1. bare Ge(100), with buckled dimers (p(2×2)), surface Ge atom (bonded to 3 Ge, and to Ta of the adsorbate; 0.2 Å below the adsorbate-free surface's top heavy atom) beside reacted Ta(NMe2)5 (split into C8H24N4Ta (on Ge) and C2H6N (on Ge)), coverage 0.78 per nm²: PBEsol ΔSCF on r2SCAN+rVV10 geometries (remark: its lab check passed, but had no case like this; a 3p hole stands in for the 3d one; other products may be lower) binding energy E$_b$ of the germanium 3d5/2 level with respect to the vacuum level of the surface without adsorbates (calibrated to one measured line) 33.62 eV, Ge 3d5/2 binding energy shift relative to the substrate peak -0.21 eV